crystal, system, theory, remark, change in the same atom's Si 2p binding energy on introducing the defect [eV]
4H-SiC/SiO2 heterostructure formed on the polar faces, Si atom (bonded to 3 O at 1.71 to 1.84 Å; 0.0 Å from the defect's centre; 4.7 Å into the amorphous SiO2 from the interface at the Si face (0001) of 4H-SiC) at a Si dangling bond (backed by three O) (charge -1; 4.7 Å into the amorphous SiO2 from the interface at the Si face (0001) of 4H-SiC) in a stack, r2SCAN ΔSCF on HSE06 geometries, atoms' shifts narrowly missed their lab check; one small model of the interface; the frozen core made Si's shifts 12% too large in test molecules, -2.99